ωB97X-D3(BJ) run on gaseous Ti(NMe2)3(SMe), name: tris(dimethylamido)(methanethiolato)titanium finished: Hirshfeld charge on Ti = 0.44 e, lowest Hirshfeld group charge among the N(CH3)2 ligands = -0.08 e, max q_Hirshfeld(NMe2 ligand) = -0.05 e, q_Hirshfeld(SMe) = -0.22 e